Simulation summary

amorphous mixed oxide of indium, gallium and zinc in the atomic proportions 1:1:2, O atom (of a hydroxyl; neighbours In at 2.12 Å (which has 5 O), In at 2.17 Å (5 O); H at 0.981 Å; 0.98 Å from the defect) at interstitial H (charge -1; as a hydroxyl; nearest metals In at 2.5 Å, In at 2.6 Å, In at 2.8 Å, Zn at 2.8 Å and Ga at 3.0 Å); r2SCAN (remark: not checked against measurements; a learned potential made the glass; metals trap two of the electrons, and in HSE06 such forms are almost never as stable as charge +1; includes a lasting rearrangement of the glass; without the cell's charged background, about 0.2 eV higher per unit of positive charge; with the core hole its sign may differ); initial-state O 1s binding-energy shift (relative to its element's mean in the defect-free film): 0.51 eV; initial-state O 1s binding-energy shift (relative to the same atom without the defect): 0.91 eV
decomposition of adsorbed Si2H6 to adsorbed SiH3SiH2 and adsorbed H on silicon-terminated C54 TiSi2(111) with 10.3 preadsorbed chlorine atoms per square nanometer, A = 1.36 nm²; rev-vdW-DF2 (remark: the layer has a lower arrangement that the search missed; the barrier may be too high, as the path starts above the reactants' lowest state; the surface itself rearranges; counts from the reactant's rearranged layer; the top may be too high, as its layer is in a higher form than the reactant's; may include a further rebuilding of the surface); Si-H distance in the transition state (breaking bond): 1.75 Å; magnitude of the transition state's imaginary frequency (rigid slab): 418 cm-1; net Bader charge on the adsorbate in the transition state: -0.08 e; zero-point correction to the forward barrier: -0.06 eV
gaseous Hf(NMe2)2(OiPr), name: bis(dimethylamido)(isopropoxo)hafnium; B2GP-PLYP-D3(BJ)//ωB97X-D3(BJ) (remark: not checked against measurements); vertical ionization energy: 5.56 eV; adiabatic ionization energy: 5.31 eV; vertical electron affinity: 0.19 eV; adiabatic electron affinity: 0.23 eV; anion vertical detachment energy: 0.42 eV
amorphous Al2O3 with 7.2 OH/nm², bis(tert-butylimido)bis(dimethylamido)molybdenum adsorbed on a full inhibitor layer of acetylacetone (enol) (bound by Hacac + OH* → C5H7O2* + H2O; 3.6 per nm²), supercell area of 1.11 nm²; ωB97M-V//r2SCAN+rVV10 (remark: not checked against measurements; crowded by its periodic images; one patch of a glass that a learned potential made; the slab has a lower form); molecular adsorption energy (negative if bound): -0.91 eV
Si–Si scission by OH⁻(aq) at SiF-Si in a Si(111) cluster model (corner site, H-terminated Si10 cage), 3 additional explicit water molecules, 1 M etchant, associative mechanism; PBE0-D3(BJ)/SMD//B3LYP-D4 (remark: this method missed its lab check); Gibbs energy barrier at 25 °C (largest rise from the reactants or any minimum reached first): 51.9 kJ/mol; log10 of the Eyring rate per bond in s⁻¹ (25 °C, 1 mol/L of etchant): 3.7
t-ZrO2:Al (P42/nmc) with 6.25% Al on the cation sublattice and 1.56% charge-compensating V_O on the O sublattice, lattice-matched to the polar phase's (001) plane under -2% biaxial strain, own minimum-energy orientation, cation disorder from a single Zr30Al2O63 SQS; r2SCAN (remark: the same calculation in r2SCAN+rVV10 missed its lab check); energy relative to the polar Pca21 film: -4.5 meV per formula unit
2H-tungsten(IV) selenide, Co substitutional on W (CoW), dopant-favourable growth limit, (Δμ_Co, Δμ_W) = (-0.26, -0.95) eV with respect to the elements; r2SCAN+rVV10 with HSE06 band edges (remark: the defect may not keep this charge in a larger cell; not checked against measurements); formation energy with Fermi level at valence band top (charge +2): 2.64 eV
reduced-density amorphous InGaZnO4 (ρ = 5.53 g cm⁻³), O atom (bonded to 2 Ga and 1 Zn; 2.95 Å from the defect) at an O vacancy holding two H (charge 0; as two H on metals; the missing O was bonded to 1 In and 2 Ga; nearest metals Ga at 1.6 Å, In at 2.2 Å, Ga at 2.5 Å, Zn at 2.9 Å and Ga at 3.6 Å); LAK on r2SCAN geometries (remark: such values missed their lab check; a learned potential made the glass); quadrupole coupling C_Q of ¹⁷O: 4.99 MHz